Calculated properties

When AlInGa2N2As2 (space group Pm) (1 + 1 superlattice) is calculated with PBE, the mean In–neighbor distance (3 nearest neighbors) is 2.361 angstrom and the mean Al–neighbor distance (3 nearest neighbors) is 2.029 angstrom.